Computed values

With GGA-PBE, we obtain for Pb2Hf2P3Cl3 in P-6m2 a cell volume per atom of 23.1 A^3/atom.

Calculations on Co6 Ge6 Hf1 in P6/mmm, No. 191 (ε_[11-20] = -2%, uniaxial) with GGA-PBEsol yield a cell volume per atom of 12.6 A^3/atom.